DFT results

Compound, Symmetry, Case, Method, Remark, Result, experiment
Ca2AlTaO6, I4/m, "-3% uniaxial strain along [100], other dimensions held", LDA, -, average nearest-neighbor distance 1.967 Å; shortest Al nearest-neighbour distance 1.849 Å; distance from aluminum to the furthest atom in its first coordination sphere 1.873 Å, -
ordered Cd0.25Zn0.75S, "Cm, No. 8", at 12 GPa, PBE, -, cell parameter a 13.97 Å; cell parameter along the b axis 3.731 Å; cell length c 6.493 Å; calculated density 4.818 g/cm^3; average nearest-neighbor distance 2.280 Å; ⟨d⟩ from the S site to its 4 NNs 2.308 Å, -
AlGa5N6, "P31m, No. 157", -, PBE, -, calculated bandgap 2.09 eV, -
PaYO4, "I41/amd, No. 141", +4.5% biaxial strain in the (001) plane, PBEsol, -, calculated minimum direct band gap 2.657 eV, -
Hf2BiNaO6, "P4mm, No. 99", -, PBE, -, calculated density 7.978 g/cm^3; average nearest-neighbor distance 2.117 Å; cell parameter a 5.828 Å; cell length c 4.197 Å; ⟨d⟩ from the Hf site to its 6 NNs 2.088 Å, -
TiSi (titanium monosilicide), "Cmmm, No. 65", -2.4% biaxial strain in the (100) plane, PBE, -, calculated bandgap 0.00 eV, "unstrained TiSi (Pnma): band gap 0 eV (metallic, no gap)"
AlIn2ScO6, "R3, No. 146", -, WC, -, effective mass of electrons 0.32 mₑ, -
PtCoFeTi, "P4mm, No. 99", -, WC, -, net magnetic moment μ 0.84 μB/atom, -
ordered Sn0.5Ge2.5N4, "R-3m, No. 166", at 2 GPa, LDA, -, volume per atom 10.2 Å^3/atom, -
Mo5Nb, "Cmmm, No. 65", -1% biaxial strain in the (001) plane, PBEsol, -, D(E) averaged from about 0.2 eV below to about 0.2 eV above EF 0.556 states/eV per atom; strain energy 4.670 meV per atom; average in-plane stress (σxx + σyy)/2 (tensile > 0) -4.391 GPa, -
Al3As2Sb, "P3m1, No. 156", +4.5% shear strain between [11-20] and [1-100], GW (G0W0 from LDA), -, calculated minimum direct band gap 0.910 eV, -
WNbCP, "Pmma, No. 51", -, PET-MAD-S 1.6 (machine-learned potential), -, "polycrystalline shear modulus in the Voigt-Reuss-Hill approximation 80.19 GPa; Hill Young's modulus EH 214.6 GPa; Poisson's ratio from the Hill-averaged bulk and shear moduli 0.338; speed of sound (longitudinal, polycrystalline) 5.724 km s⁻¹; transverse wave speed cT in a polycrystalline solid 2.832 km s⁻¹; Debye temperature derived from elastic moduli 399.7 K", -
InB3Al2N6, P3m1, -, SCAN, -, harmonic mean of the directional hole effective masses 1.116 mₑ, -
Pd4Se, "P-421c, No. 114", -1% biaxial strain in the (001) plane, LDA (VWN), -, D(E) averaged from about 0.2 eV below to about 0.2 eV above EF 0.470 states/eV per atom, -
β-AlGaO3, "C2/m, No. 12", "+2.4% biaxial strain in the (010) plane, other dimensions held", PBE, -, strain energy 14.44 meV per atom; average in-plane stress (σxx + σyy)/2 (tensile > 0) 9.367 GPa, -
ordered Ge2.5Si0.5N4, "I-4, No. 82", -2.4% biaxial strain in the (001) plane, LDA, doubtful, harmonic mean of the directional hole effective masses 1.415 mₑ, -